First-principles data

r2SCAN+rVV10 gives a surface Si atom (bonded to 3 O, and to F of the adsorbate; 2.3 Å below the adsorbate-free surface's top heavy atom) beside reacted XeF2 (split into CH3FXe (with CH3 from the slab, with no bond to the surface) and F (on Si)) on SiO2(101) (α-cristobalite, 4.9 Si–CH3 nm⁻²) (adsorbate coverage of 0.61 per nm²) (remark: other products may be lower) a Si-O bond length (min) of 1.60 Å, a Si-O bond length (max) of 1.61 Å and a bond length between surface Si and adsorbate F of 1.59 Å. r2SCAN+rVV10//rev-vdW-DF2 predicts that NH3* + F* → NH2* + HF* over Mo(110) at an F precoverage of 7.1 per nm² (1.12 nm² surface supercell) (remark: the same calculation in rev-vdW-DF2 missed its lab check on clean surfaces' barriers; the layer rearranges into a higher form than its reference, and a lower one may exist) has an activation energy relative to the separately adsorbed reactants of 0.94 eV and a transition-state destabilization relative to the clean surface, both energies referenced to the gas (positive = less stable) of 0.07 eV. ωB97M-V without VV10//ωB97X-D3(BJ) predicts that gaseous MgCl(SH) (name: chloro(sulfanyl)magnesium) has a dipole moment μ of 0.84 D. r²SCAN predicts that an In atom (bonded to 5 O; 3.34 Å from the defect) at interstitial H (charge -1; as a hydroxyl; nearest metals Zn at 2.6 Å, In at 2.8 Å, Ga at 2.9 Å, Ga at 2.9 Å and In at 3.1 Å) in InGaZnO4 in a low-density amorphous state at 5.53 g/cm³ (remark: not checked against measurements; a learned potential made the glass; it may ionize in a larger cell; metals trap two of the electrons, and in HSE06 such forms are almost never as stable as charge +1; without the cell's charged background, about 0.2 eV higher per unit of positive charge; with the core hole its sign may differ) has an initial-state In 1s core-level shift (CLS) from the mean In binding energy in the defect-free film of 0.28 eV and an initial-state indium 1s core-electron binding energy minus that of the same atom without the defect of 0.11 eV. r2SCAN+rVV10 gives perovskite SrTiO3 with 1 Zr for Ti in 8 formula units (stress-free, space group R3) (remark: not checked against measurements) a fraction of O character at the top of the valence band of 0.98, a titanium character of the conduction-band-edge states of 0.91 and an oxygen character of the conduction-band-edge states of 0.06. RPBE predicts that a pseudomorphic rhodium monolayer on copper (111) (remark: the added element's arrangement is assumed) has a vacuum work function of 5.22 eV. B2GP-PLYP-D3(BJ)//ωB97X-D3(BJ) predicts that fragmentation of vapor-phase CF3CO on electron capture into a structurally rearranged CF2CO⁻ ion and a neutral fluorine atom (parent molecule: trifluoroacetyl radical) (remark: not checked against measurements) has a minimum energy thermochemically required for the reaction at 0 K of 2.54 eV. r²SCAN predicts that N on O's site in amorphous In-Ga-Zn oxide (In:Ga:Zn = 4:2:3) (at an O site originally bonded to In at 2.05 Å, In at 2.10 Å, In at 2.11 Å) (remark: a learned potential made the glass; not checked against measurements, and a related check on crystals missed; a single hole may be bound too weakly; one site in one model) has an effective electron–electron correlation energy U of 1.01 eV. rev-vdW-DF2 predicts that the bond-breaking step that turns adsorbed Ti(NH2)I2 into adsorbed Ti(NH2)I plus iodine adatom on N/Ti-terminated TiN(100) has a d_TS(Ti-I), breaking bond of 3.98 Å, a TS imaginary mode frequency with a frozen slab (absolute value) of 17 cm-1, a total net Bader charge of the adsorbed species in the TS geometry of -0.51 e and a zero-point energy contribution to the forward activation barrier of -0.01 eV. LAK on r2SCAN geometries gives an In atom (bonded to 6 O at 2.12 to 2.32 Å) in amorphous multicomponent oxide with In, Ga and Zn cations in a mole ratio of 4:1:1 (undefected host, quenched structure no. 4) (remark: such values missed their lab check, which had only other elements; a learned potential made the glass) a ¹¹⁵In quadrupolar coupling constant C_Q of 225 MHz. rev-vdW-DF2//r2SCAN+rVV10 predicts that an inhibitor layer of HCOOH (bound by HCOOH + NH2* → CHO2* + NH3) on non-crystalline Si3N4 with 4.3 surface NH2 and 4.3 surface NH per square nanometer (1.16 nm² surface unit cell) (remark: r2SCAN+rVV10 missed its lab check on layers' densities and losses; one patch of a glass that a learned potential made; the slab has a lower form) has a coverage at saturation, defined by site exhaustion or by further molecules gaining over 0.6 eV less than the first of 4.3 molecules per nm². ωB97X-D3(BJ) gives the gas-phase ligand exchange Ir(acac)(CO)2 + Al(CH3)2Cl → IrCl(CO)2 + Al(acac)(CH3)2 (acac: acetylacetonate) a molar entropy of the transition structure for elementary step 2 of 2 on the singlet PES relative to the separated reactants (298 K, 1 bar) of -196.8 J/(mol K) and a ΔZPE‡ relative to separated reactants (singlet path, step 2 of 2) of 4.0 kJ/mol. r2SCAN on r2SCAN+rVV10 geometries gives substitutional W_Hf defect at the (010) 180° domain wall of Pca2_1 Hf0.5Zr0.5O2 (tetragonal distortion pattern retained, polar layers in registry, cations ordered in alternating (001) planes, q = +2, defect at fractional coordinates (0, 0, 0) of the nonpolar parent, 53 Å² of wall per defect, wall migration without O atoms leaving their cation tetrahedra) (remark: not checked against measurements; the wall slides freely from some places; uncorrected for its images' field, which can attract the wall) an energy barrier for the DW to step through the point defect, easy direction of motion of 0.303 eV, an E_b (wall step through the defect, harder direction) of 0.636 eV, an overall migration barrier of the domain wall past the defect in the easier direction of 0.799 eV and an overall DW propagation barrier across the defect site (harder direction) of 0.799 eV. r2SCAN+rVV10 predicts that the reaction Al-O + NH3 → Al-NH2 + H-O of one molecule with one Al-O bond in vitreous HfAl2O5 (after reaction at one 1.8 Å bond chosen for a low-lying TS, a site with 4 O neighbors on the attacked Al and 3 Al on the leaving O, at 120° and 131° to the bond) (remark: a learned potential made the glass; other bonds change too) has an Al(attacked)–O(leaving) distance of 3.38 Å, an interatomic distance from the attacked Al center to the N of the reacting molecule of 1.96 Å, a distance d(N–H) between the molecule's N and the H being transferred of 3.53 Å and a distance of the transferred hydrogen atom from the leaving oxygen atom of 0.98 Å. r2SCAN on r2SCAN+rVV10 geometries predicts that a free-standing (100) film of 6 cation layers cut from polar orthorhombic (Pca21) Hf0.5Zr0.5O2 (polar axis c, Hf and Zr in alternate planes, with 1 HF taken up on each face per 26 Å² cell) (remark: not checked against measurements; sensitive to the arrangement of H) has a difference in vacuum energy level, positively poled face minus negatively poled face of -0.22 eV. ωB97M-V//ωB97X-D3(BJ) gives the gas-phase dissociative electron attachment e⁻ + Hf(SiH3)Cl3 → Hf(SiH3)Cl2 + Cl⁻ (remark: not checked against measurements) a minimum energy thermochemically required for the reaction at 0 K of 1.85 eV.